Computed values

Formula, Space group, System, Method, Result, expt.
Sr3GeO5, I4cm, -, DFT-r2SCAN, "electronic permittivity 3.41; lowest optical vibration at Γ 18 cm⁻¹; highest vibration at Γ, with the longitudinal shift 825 cm⁻¹; mean frequency of the polar vibrations 108 cm⁻¹", -
NaGaW2O8, C2/c, -, r2SCAN+U, computed band gap 3.75 eV, -
Rb2GeBr2F4, I4/mmm, -, optB86b-vdW, volume 24.7 Å³ per atom, -
Cd2Zn2Te3Se, C2, -, DFT-HSE06, net moment 0.00 μB per atom, -
Ti3PbC2, P6_3/mmc, -, DFT-r2SCAN, density 7.58 g/cm³; energy above competing phases -17 meV/atom; cohesive energy 6.16 eV/atom; states at Fermi level 0.34 per eV per atom, -
Cu2CdSiTeS3, Cm, -, DFT-HSE06, energy of formation -0.54 eV per atom, -
wurtzite AlN, P63mc, -, Boltzmann equation in r2SCAN, "share of the lattice thermal conductivity that is tunnelling between modes at 300 K by the Boltzmann equation in r2SCAN 0.00 %; ratio of the best direction's lattice thermal conductivity to the worst's at 300 K by the Boltzmann equation in r2SCAN 1.11; lattice thermal conductivity in its worst direction at 300 K by the Boltzmann equation in r2SCAN 308.55 W/(m K); mean width of the phonons, as a share of their frequency, at 300 K by the Boltzmann equation in r2SCAN 0.20 %; mean lattice thermal conductivity in r2SCAN at 300 K 330.65 W/(m K)", thermal conductivity 170 W/(m K) (manufacturer's data)
ZnAlSbTe, R3m, "temperature: 300, mass of: Al, mass: 68.0", "Boltzmann equation in r2SCAN, with Al's mass set to 68", "share of the lattice thermal conductivity that is tunnelling between modes at 300 K by the Boltzmann equation in r2SCAN, with one element's mass changed 0.30 %; share of the heat-carrying phonons' scattering that is by four-phonon collisions at 300 K by the Boltzmann equation in r2SCAN, with one element's mass changed 14.1 %; free path beyond which half of the heat is carried at 300 K by the Boltzmann equation in r2SCAN, with one element's mass changed 110.4 nm; lattice thermal conductivity along a at 300 K by the Boltzmann equation in r2SCAN, with one element's mass changed 15.06 W/(m K); lattice thermal conductivity along b at 300 K by the Boltzmann equation in r2SCAN, with one element's mass changed 15.06 W/(m K); lattice thermal conductivity along c at 300 K by the Boltzmann equation in r2SCAN, with one element's mass changed 15.10 W/(m K)", -